Task: estimate the r2SCAN result for SrIrGe2 [Cmcm].
Answer: average volume per atom 21.3 Å3/atom

Task: estimate the r2SCAN result for Cu₉Ga₂Y [I4₁/amd].
Answer: 4d-projected local density of states at the Fermi level per eV per yttrium atom 1.12, 3d-projected local density of states at the Fermi level per eV per copper atom 0.13, 4s-projected local density of states at the Fermi level per eV per gallium atom 0.076 and 4p-projected local density of states at the Fermi level per eV per gallium atom 0.67